Computed values

Crystal; Space group; Case; Theory; Remark; Fault energy per unit area [mJ/m²]
Pd; Fm-3m, no. 225; (111) intrinsic stacking fault, ε∥ = −2% (biaxial, in-plane, tension positive); LDA on r2SCAN geometries; not checked against measurements; 151
Ir; Fm-3m, no. 225; CTB on (111); LDA on r2SCAN geometries; not checked against measurements; 187